First-principles data

Hf on Al's site next to Mg on Al's site in θ-Al2O3 [C2/m] (charge -1, spin 1/2, on the Al site with 6 O at a mean 1.93 Å and the Al site with 6 O at a mean 1.93 Å, about C1 symmetry, nucleus: Al with 6 O at 1.80 to 1.98 Å, 3.06 Å from the atom with the most spin) was studied in PBEsol on HSE06 geometries, where its ²⁷Al quadrupolar coupling constant equals -4.38 MHz and its ∫(ρ↑ − ρ↓) dV over the atom's Voronoi cell equals 0.012 electrons. Substitutional Ti on the Al site next to substitutional Zr on the Al site in 2H-AlN (charge -1, spin 1/2, about Cs symmetry, nucleus: Al with 4 N at 1.84 to 1.90 Å, 3.27 Å from the atom with the most spin, mean of 2 alike) was studied in DD-PBE0 on HSE06 geometries (remark: the ground state is unsure), where its ²⁷Al quadrupolar coupling constant equals -2.84 MHz and its ∫(ρ↑ − ρ↓) dV over the atom's Voronoi cell equals 0.006 electrons.